First-principles data

Task: estimate the r2SCAN result for hexagonal GaZnSm (space group P6_3/mmc).
Answer: absolute value of eQV_zz/h at the gallium nucleus 14.9 MHz and highest ν_NQR(Ga) 7.47 MHz